gaseous CHClBrI, name: bromochloroiodomethane; B2GP-PLYP-D3(BJ)//ωB97X-D3(BJ) (remark: not checked against measurements); adiabatic ionization energy (the cation is rearranged): 9.50 eV; vertical electron affinity: 0.29 eV; adiabatic electron affinity (the anion is in loosely held pieces): 1.46 eV; anion vertical detachment energy (the anion is in loosely held pieces): 3.36 eV
a-HfO2 with an OH site density of 6.7 sites/nm², reaction CH3O3S* + H* → MeSO3H at a full inhibitor layer of methanesulfonic acid (bound by MeSO3H + OH* → CH3SO3* + H2O; 4.2 per nm²), slab cell with a surface area of 1.19 nm²; HSE06-D3(BJ)//r²SCAN+rVV10 (remark: r2SCAN+rVV10 missed its lab check on layers' densities and losses; a higher saddle may lie on the way; one patch of a glass that a learned potential made); activation barrier: 1.30 eV
the aqueous cleavage of the In-O bond of In(OH)F(H2O)-OIn(OH)2(H2O) (a cluster model of In2O3) by H3PO4, 3 further explicit waters, etchant at 1 mol/L, a path on which the metal first binds the new group; ωB97M-V/C-PCM//B3LYP-D4 (remark: this method missed its lab check; includes the metal's uptake of water; the metal may hold too few waters; forms with a further bridge, which can be much lower, were left out); Gibbs energy of the reactant complex relative to the separated reactants (25 °C): -83.0 kJ/mol; Gibbs energy of the first transition state relative to the separated reactants (In-O forms, 25 °C): -78.2 kJ/mol; Gibbs energy of the intermediate relative to the separated reactants (with the bond whole and a new group other than water on the metal, 25 °C): -139.1 kJ/mol; Gibbs energy of the second transition state relative to the separated reactants (In-O breaks, 25 °C): -87.0 kJ/mol; Gibbs energy of the product complex relative to the separated reactants (25 °C): -81.4 kJ/mol
the reaction CH3C(CH)CH2* → CH3C(CH)CH* + H* on Si-terminated hexagonal MoSi2(10-11); harmonic transition-state theory on r²SCAN+rVV10//rev-vdW-DF2 (remark: the same calculation in rev-vdW-DF2 missed its lab check on barriers); log10 of the forward rate constant in s⁻¹ (200 °C): 7.1; log10 of the forward rate constant in s⁻¹ (300 °C): 8.1; log10 of the forward rate constant in s⁻¹ (400 °C): 8.8; log10 of the backward rate constant in s⁻¹ (300 °C, per site at unit coverages): 3.1
ZnO in its bulk form (P63mc), etch reaction ZnO(s) + 2 CF3COOH(g) → Zn(CF3COO)2(g) + H2O(g); rev-vdW-DF2//r²SCAN+rVV10 (remark: only r2SCAN+rVV10 has a lab check's verdict); overall reaction energy per atom removed: 0.78 eV
baddeleyite (ZrO2), Cu-for-Zr substitution (Cu_Zr), charge 0, spin 1/2, about C1 symmetry, nucleus: Zr with 7 O at 2.08 to 2.18 Å, 2.08 Å from the atom with the most spin; PBEsol on HSE06 geometries (remark: hardly checked against measurements for such a metal; the isotropic part is numerically unsure by about 3 MHz; the isotropic part lacks core polarization); isotropic ⁹¹Zr hyperfine coupling a: 11.2 MHz
clean Mo(110), reaction Hf(OiPr)4 → Hf(OiPr)3* + OiPr* (Hf(OiPr)4 = tetraisopropoxohafnium), 1.54 nm² surface unit cell, gas-phase pressure of 10 Pa; transition-state theory on r²SCAN+rVV10 (remark: this method missed its lab check on sticking probabilities); log10 of the prefactor of the reaction from the adsorbed state in s⁻¹ (250 °C): 13.6; log10 of the rate constant of the reaction from the adsorbed state in s⁻¹ (250 °C): 8.7
gas-phase dissociation GeMe2(OMe)2 → GeMe(OMe)2 + CH3; ωB97M-V//ωB97X-D3(BJ) (remark: not checked against measurements); bond dissociation energy at 0 K: 3.45 eV
a-Al2O3 with an OH site density of 7.2 sites/nm², reaction O-H* + SiMe2(NMe2)2 → O-SiMe2(NMe2)* + HNMe2 (SiMe2(NMe2)2 = bis(dimethylamino)dimethylsilane), 1.11 nm² surface unit cell, gas-phase pressure of 10 Pa; transition-state theory on HSE06-D3(BJ)//r²SCAN+rVV10 (remark: r2SCAN+rVV10 missed its lab check on sticking probabilities; a higher saddle may lie on the way; one patch of a glass that a learned potential made; the slab has a lower form); Arrhenius activation energy of the reaction from the adsorbed state (250 °C): 0.87 eV; log10 of the rate constant of the reaction from the adsorbed state in s⁻¹ (250 °C): 3.3; log10 of the reverse rate constant in s⁻¹ (250 °C): 11.5; log10 of the reaction probability per collision (250 °C): -5.7
gaseous MoCpCl(CO)3, name: tricarbonylchloro(cyclopentadienyl)molybdenum; binary-encounter-Bethe (BEB) theory on Hartree-Fock orbitals with an ωB97M-V threshold (remark: not checked against measurements; Hartree-Fock's electronic state may differ from DFT's); total electron-impact ionization cross section at 8 eV: 0.0186 Å²; total electron-impact ionization cross section at 10 eV: 0.523 Å²; total electron-impact ionization cross section at 12 eV: 1.61 Å²; total electron-impact ionization cross section at 15 eV: 4.02 Å²; total electron-impact ionization cross section at 20 eV: 8.53 Å²; total electron-impact ionization cross section at 30 eV: 16.4 Å²
RuSi (Pm-3m), O at a vacancy trap on the Ru sublattice; DFT-r2SCAN (remark: not checked against measurements); log10 of the vacancies per host atom needed to trap half of the O (100 °C): -34.0; log10 of the vacancies per host atom needed to trap half of the O (400 °C): -19.1; log10 of the vacancies per host atom needed to trap half of the O (800 °C): -12.1
loss of one H atom from adsorbed N2H4 to the Ir(111) surface, leaving NH2NH* and H*, at a NH precoverage of 3.9 per nm², lateral cell area: 1.03 nm²; RPBE//rev-vdW-DF2 (remark: not checked against measurements; the layer has a lower arrangement that the search missed; the search may have missed a lower arrangement of the layer); reaction energy (each species adsorbed separately): 0.40 eV